| compound | system | functional | remark | partial charge of the attacked aluminum from Bader analysis [e] | leaving N Bader charge [e] | net Bader charge on the reacting molecule's N [e] | Bader charge q(H) of the transferred atom [e] |
|---|---|---|---|---|---|---|---|
| Al$_{3}$O$_{3}$N in non-crystalline form | reaction Al-N + NH3 → Al-NH2 + H-N of one molecule with one Al-N bond, at one 1.88 Å bond picked for a low transition state and for a low product, with the attacked Al bonded to 4 O and 1 N, and the leaving N to 4 Al at angles of 89°, 109° and 110° to the bond, with the molecule beside it, before it reacts | r2SCAN+rVV10 | a learned potential made the glass; other bonds change too | 2.48 | -2.35 | -1.50 | 0.50 |